{"formula": "magnesium aluminum oxide spinel", "sg": "Fd3̄m", "case": "F interstitial", "xc": "hybrid DFT (HSE06)", "nearest-neighbour F–Mg distance, charge state -1 [Å]": 1.77}
{"formula": "GaN (gallium(III) nitride)", "sg": "P6₃mc", "case": "Sn on N's site at the I1 stacking fault on (0001), charge state -1", "xc": "DFT (r2SCAN)", "Bader charge on Sn at the site closest to the fault plane [e]": -0.58, "d_min(Sn–X) at the site nearest the fault plane, X = any neighboring atom [Å]": 2.33, "Bader charge of Sn far from the fault [e]": -0.60, "Sn nearest-neighbour distance far from the fault plane [Å]": 2.33}